- CsSnF3 (space group R3m), gap: HSE06: the Bethe-Salpeter equation (on r2SCAN's bands, from HSE06's gap) E_opt (lowest bright exciton, band gap from HSE06) 3.42 eV
- ilmenite NbLiO3, gap: HSE06: the Bethe-Salpeter equation (on r2SCAN's bands, from HSE06's gap) E_opt (lowest bright exciton, band gap from HSE06) 4.45 eV
- beta-P4S5, gap: HSE06: the Bethe-Salpeter equation (on r2SCAN's bands, from HSE06's gap) E_opt (lowest bright exciton, band gap from HSE06) 2.75 eV
- PbSrBr2F2 (space group P4mm), gap: HSE06: the Bethe-Salpeter equation (on r2SCAN's bands, from HSE06's gap) E_opt (lowest bright exciton, band gap from HSE06) 4.01 eV